Computed values

Sr<sub>2</sub>GeSe<sub>4</sub> [Ama2], strontium-site vacancy (V<sub>Sr</sub>), on the 4b lattice site at 0.25, 0.19, 0.45 by r2SCAN+rVV10 with HSE06 band edges (remark: further charges may be stable) → unpaired electrons (charge +2) 0.00, unpaired electrons (charge 0) 0.00, unpaired electrons (charge -1) 1, unpaired electrons (charge -2) 0.00
Nb<sub>3</sub>SBr<sub>7</sub> [P3m1], hydrogen interstitial defect (H<sub>i</sub>) by r2SCAN+rVV10 with HSE06 band edges → unpaired electrons (charge +1) 0.00, unpaired electrons (charge 0) 1, unpaired electrons (charge -1) 0.00
Ta9VO25 [I-4], Cl on O's site, site 8g at 0.06 0.43 0.49 by r2SCAN with HSE06 band edges → unpaired electrons (charge +1) 0.00, unpaired electrons (charge 0) 1, unpaired electrons (charge -1) 0.00
2H-copper indium oxide [P6<sub>3</sub>/mmc], chromium-on-copper substitution (Cr<sub>Cu</sub>) by r2SCAN with HSE06 band edges → unpaired electrons (charge +1) 4, unpaired electrons (charge 0) 5